First-principles data

PbTb2Se4 (P2/m) by r2SCAN+rVV10 -> mass density 6.73 g cm⁻³, E_compound − E_competing phases 40 meV atom⁻¹
BiCuP2S6 (P-1) by r2SCAN+rVV10 -> mass density 4.04 g cm⁻³, E_compound − E_competing phases 14 meV atom⁻¹, atomization energy per atom 3.57 eV atom⁻¹
Zr3AlC2 MAX phase (P63/mmc) by r²SCAN -> mass density 5.61 g cm⁻³, E_compound − E_competing phases 18 meV atom⁻¹, atomization energy per atom 6.84 eV atom⁻¹, Fermi-level density of states 0.26 per eV per atom [measured: density = 5.77 g/cm³ (theoretical density from lattice parameters)]
CrSn8Ge7F48 (Fmmm) by GGA-PBEsol -> mass density 3.47 g cm⁻³, E_compound − E_competing phases 32 meV atom⁻¹
HfZr4C5 (R-3m) by r²SCAN -> mass density 7.73 g cm⁻³, E_compound − E_competing phases 2 meV atom⁻¹, atomization energy per atom 7.74 eV atom⁻¹, Fermi-level density of states 0.13 per eV per atom
Mn2Fe3Al4 (I4/mmm) by r²SCAN -> mass density 5.48 g cm⁻³, E_compound − E_competing phases 55 meV atom⁻¹, atomization energy per atom 4.09 eV atom⁻¹, Fermi-level density of states 0.55 per eV per atom
Cd3Zn2TeSe4 (Imm2) by r²SCAN -> mass density 5.56 g cm⁻³, E_compound − E_competing phases 31 meV atom⁻¹, atomization energy per atom 2.58 eV atom⁻¹
Mg2CuZn (Fm-3m) by r²SCAN -> mass density 4.56 g cm⁻³, E_compound − E_competing phases 90 meV atom⁻¹, atomization energy per atom 2.26 eV atom⁻¹, Fermi-level density of states 0.27 per eV per atom
Er2Ni5B4 (C2/m) by r²SCAN -> mass density 8.77 g cm⁻³, E_compound − E_competing phases 32 meV atom⁻¹, Fermi-level density of states 0.43 per eV per atom
ZrPtAl (P-62m) by r²SCAN -> mass density 9.79 g cm⁻³, E_compound − E_competing phases -74 meV atom⁻¹, atomization energy per atom 6.12 eV atom⁻¹, Fermi-level density of states 0.65 per eV per atom
vacancy-ordered double perovskite Rb2HfCl6 by r2SCAN+rVV10 -> mass density 3.70 g cm⁻³, E_compound − E_competing phases -108 meV atom⁻¹, atomization energy per atom 4.16 eV atom⁻¹
MgNb2O6 (P42/mnm) by r²SCAN -> mass density 4.95 g cm⁻³, E_compound − E_competing phases 36 meV atom⁻¹, atomization energy per atom 6.47 eV atom⁻¹ [measured: MgNb2O6 (magnocolumbite, Pbcn): density = 4.99 g/cm³]
Bi2OS2 (C2/m) by r2SCAN+D4 -> mass density 7.04 g cm⁻³, E_compound − E_competing phases 51 meV atom⁻¹
inverse perovskite Sm3SnN by r²SCAN -> mass density 8.18 g cm⁻³, E_compound − E_competing phases -13 meV atom⁻¹, Fermi-level density of states 0.55 per eV per atom
KNaGdNbO5 (P4/nmm) by r²SCAN -> mass density 4.95 g cm⁻³, E_compound − E_competing phases -7 meV atom⁻¹, atomization energy per atom 5.86 eV atom⁻¹
La32N31Se (Pm-3m) by r²SCAN -> mass density 6.79 g cm⁻³, E_compound − E_competing phases 24 meV atom⁻¹, atomization energy per atom 5.86 eV atom⁻¹, Fermi-level density of states 0.08 per eV per atom
K2SnTe3 (P-1) by r2SCAN+rVV10 -> mass density 4.26 g cm⁻³, E_compound − E_competing phases 39 meV atom⁻¹, atomization energy per atom 2.94 eV atom⁻¹
Sr2CaO3 (P-3m1) by r2SCAN+rVV10 -> mass density 4.60 g cm⁻³, atomization energy per atom 5.54 eV atom⁻¹
ZrAgZn (P63/mmc) by r²SCAN -> mass density 8.31 g cm⁻³, E_compound − E_competing phases 41 meV atom⁻¹, atomization energy per atom 3.53 eV atom⁻¹, Fermi-level density of states 0.46 per eV per atom
Sc4CoGe8 (Pmm2) by GGA-PBEsol -> mass density 6.08 g cm⁻³, E_compound − E_competing phases 31 meV atom⁻¹, Fermi-level density of states 0.43 per eV per atom
Zr6O (R-3), non-spin-polarized by r²SCAN -> mass density 6.54 g cm⁻³, atomization energy per atom 6.16 eV atom⁻¹, Fermi-level density of states 0.412 per eV per atom
ScNbN2 (P63/mmc) by r²SCAN -> mass density 6.38 g cm⁻³, E_compound − E_competing phases -104 meV atom⁻¹, atomization energy per atom 6.88 eV atom⁻¹
Ni3Mo2O8(TeO3) (C2/m) by r2SCAN+U -> mass density 5.40 g cm⁻³, E_compound − E_competing phases -4 meV atom⁻¹
NiSbTe (P213) by r²SCAN -> mass density 8.02 g cm⁻³, atomization energy per atom 3.35 eV atom⁻¹, Fermi-level density of states 0.47 per eV per atom
Ba7Cu24ScO32 (Cm) by r2SCAN+U -> mass density 5.45 g cm⁻³, E_compound − E_competing phases 62 meV atom⁻¹, Fermi-level density of states 0.14 per eV per atom
KCaCl3 (Cmcm) by r²SCAN -> mass density 2.23 g cm⁻³, E_compound − E_competing phases -14 meV atom⁻¹, atomization energy per atom 3.92 eV atom⁻¹ [measured: KCaCl3 (chlorocalcite (orthorhombic), Pnma): density = 2.16 g/cm³]
Ga5P3Te3 (Pc) by r2SCAN+rVV10 -> mass density 5.08 g cm⁻³, E_compound − E_competing phases 34 meV atom⁻¹, atomization energy per atom 3.45 eV atom⁻¹
Pd5AuIn3 (P63/mcm) by r²SCAN -> mass density 11.66 g cm⁻³, E_compound − E_competing phases 32 meV atom⁻¹, atomization energy per atom 3.96 eV atom⁻¹, Fermi-level density of states 0.33 per eV per atom
Ta3Sn (Pm-3n), non-spin-polarized by r²SCAN -> mass density 14.82 g cm⁻³, atomization energy per atom 6.87 eV atom⁻¹, Fermi-level density of states 1.207 per eV per atom
CaLa5S8 (I-4) by r²SCAN -> mass density 4.94 g cm⁻³, E_compound − E_competing phases 21 meV atom⁻¹, atomization energy per atom 5.72 eV atom⁻¹, Fermi-level density of states 0.53 per eV per atom
FeCuAl (P4/nmm) by r2SCAN+rVV10 -> mass density 6.63 g cm⁻³, E_compound − E_competing phases 27 meV atom⁻¹, atomization energy per atom 4.47 eV atom⁻¹, Fermi-level density of states 0.43 per eV per atom
CuNbO3F (P-1) by r²SCAN -> mass density 5.35 g cm⁻³, E_compound − E_competing phases 58 meV atom⁻¹, atomization energy per atom 5.55 eV atom⁻¹